First-principles data

| crystal | symmetry | system | method | remark | E<sub>surf</sub> [J/m^2] |
|---|---|---|---|---|---|
| Li4 Mg4 Yb1 | #139 | (310) surface plane | DFT-r2SCAN | - | 0.72 |
| Co1 Cu1 Hf3 In1 Ir1 Sb2 | #6 | (110) surface plane | DFT-r2SCAN | - | 1.01 |
| Ag1 Ba3 Cd1 F3 S3 | #25 | (001) surface plane | DFT-r2SCAN | may be polar | 1.73 |
| Pb2Sc5Hf2N6 | P63/mmc | (0001) surface | r2SCAN+rVV10 | - | 0.25 |
| Rb2Zn2BeSe4 | Ibam | (112) surface | DFT-r2SCAN | - | 0.32 |
| Fe2IrAl2 | I4/mmm | (103) surface | DFT-r2SCAN | - | 2.13 |
| Be2 Cu1 Ga1 Te4 | #31 | (110) surface plane | r2SCAN+rVV10 | - | 0.44 |
| Ce1 Hf3 O8 | #2 | (11-2) surface plane | DFT-r2SCAN | - | 1.05 |